formula; case; theory; remark; defect-induced increase in the s-electron population of the atom's sphere
a-InGaZnO4 obtained at a quenching rate of 270 K ps⁻¹; "Zn atom (with a share of the trapped electrons; neighbours O at 1.91 and 1.93 Å; nearest metal In at 2.61 Å; 1.48 Å from the defect) at an O vacancy holding one H (charge -1; as H on metal; the missing O was bonded to 2 In and 1 Ga; nearest metals Zn at 1.5 Å, In at 1.9 Å, Zn at 2.1 Å, Zn at 2.6 Å and Ga at 3.0 Å)"; r2SCAN meta-GGA; "a learned potential made the glass; metals trap two of the electrons, and in HSE06 such forms are almost never as stable as charge +1; includes a lasting rearrangement of the glass"; 0.12